At the r²SCAN+rVV10 level, Ba3Sr2(BO3)3Br (C2221) shows a D_calc of 4.80 g/cm3 and an E_coh of 6.22 eV/atom.
At the r²SCAN+D4 level, BiGeTe2I (R3m) shows a D_calc of 6.50 g/cm3.
At the r2SCAN level, Cd4Ge3SiP8 (P-4, No. 81) shows a D_calc of 4.42 g/cm3, a ΔE vs. competing phases of 0 meV atom⁻¹ and an E_coh of 3.18 eV/atom.
According to r2SCAN, Sr2SnSiN4 (P21, No. 4) has a D_calc of 5.27 g/cm3, a ΔE vs. competing phases of 48 meV atom⁻¹ and an E_coh of 4.73 eV/atom.
According to r2SCAN, ZnNi(CN)4 (P42/mcm) has a D_calc of 2.13 g/cm3, a ΔE vs. competing phases of 239 meV atom⁻¹ and an E_coh of 5.41 eV/atom.
According to r2SCAN, Sc3WRe5 (Imma) has a D_calc of 13.29 g/cm3, a ΔE vs. competing phases of 17 meV atom⁻¹, an E_coh of 6.73 eV/atom and an electronic density of states at the Fermi level N(EF) of 0.46 per eV per atom.
At the r2SCAN level, LiY3Pd2 (Fd-3m, No. 227) shows a D_calc of 6.11 g/cm3, a ΔE vs. competing phases of 99 meV atom⁻¹, an E_coh of 4.22 eV/atom and an electronic density of states at the Fermi level N(EF) of 0.60 per eV per atom.
According to r2SCAN, TiFeCo2 (P4/mmm, No. 123) (no spin) has a D_calc of 8.25 g/cm3, an E_coh of 4.58 eV/atom and an electronic density of states at the Fermi level N(EF) of 1.357 per eV per atom.